Calculations on Sc2Be5C4 (P63/mmc) with DFT (r2SCAN) yield a V/N of 8.8 Å^3/atom.
Calculations on monoclinic F1 O4 Sn2 V1 (P2/m) with r2SCAN+rVV10 yield a V/N of 13.2 Å^3/atom.
With DFT (r2SCAN), we obtain for TaW (Fd-3m) a V/N of 16.8 Å^3/atom.
With r2SCAN+rVV10, we obtain for InGa3S6 (P21) a V/N of 22.4 Å^3/atom.
With DFT (r2SCAN), we obtain for TiMo2In (P42/mmc) a V/N of 16.9 Å^3/atom.
With DFT (r2SCAN), we obtain for triclinic Al1 Ga3 O6 (P-1) a V/N of 10.2 Å^3/atom.
With r2SCAN+rVV10, we obtain for tetragonal K1 Mg1 P1 (P4/nmm) a V/N of 24.6 Å^3/atom.
Calculations on tetragonal O4 Th1 V1 (I4_1/a) with hybrid DFT (HSE06) yield a V/N of 12.9 Å^3/atom.
With DFT (r2SCAN), we obtain for trigonal Ca1 O1 Zr1 (P3m1) a V/N of 17.7 Å^3/atom.
With DFT (r2SCAN), we obtain for MgScGaHfO6 (R3) (no spin) a V/N of 11.0 Å^3/atom.
With DFT (r2SCAN), we obtain for monoclinic Co1 N4 Nb1 Sr3 (P2_1/c) a V/N of 17.2 Å^3/atom.
Calculations on tetragonal Al2 Co1 Ge1 Mn2 (P4/mmm) with DFT (r2SCAN) yield a V/N of 13.3 Å^3/atom.
Calculations on triclinic Al2 K3 Mn5 O18 Ti2 (P1) with r2SCAN+rVV10 yield a V/N of 13.6 Å^3/atom.
Calculations on orthorhombic Ge2 In3 (Cmcm) with DFT (r2SCAN) yield a V/N of 25.6 Å^3/atom.
With DFT (r2SCAN), we obtain for orthorhombic Ga1 Lu1 O1 (Cmcm) a V/N of 17.1 Å^3/atom.
With DFT (r2SCAN), we obtain for orthorhombic Mg3 O5 Sr2 (Cmcm) a V/N of 13.0 Å^3/atom.
Calculations on PdHf2O5 (P212121) with DFT (r2SCAN) yield a V/N of 14.2 Å^3/atom.
With DFT (r2SCAN), we obtain for orthorhombic Ca3 Cu4 Ti3 (Pmma) a V/N of 21.1 Å^3/atom.
Calculations on tetragonal Ag5 Sr1 Ti3 (I4/mmm) with DFT (r2SCAN) yield a V/N of 20.4 Å^3/atom.
With hybrid DFT (HSE06), we obtain for monoclinic Lu2 O5 Ru1 (P2_1/c) a V/N of 12.0 Å^3/atom.
With r2SCAN+rVV10, we obtain for rhombohedral Cd1 Hg1 Te2 (R3m) a V/N of 34.7 Å^3/atom.
Calculations on monoclinic Cu3 Gd1 O3 (P2/c) with DFT (r2SCAN) yield a V/N of 13.9 Å^3/atom.
With DFT (r2SCAN), we obtain for monoclinic La1 Nb1 O1 (P2_1/m) a V/N of 17.6 Å^3/atom.
Calculations on Cu6ThO8 (Fm-3m) with DFT (r2SCAN) yield a V/N of 13.8 Å^3/atom.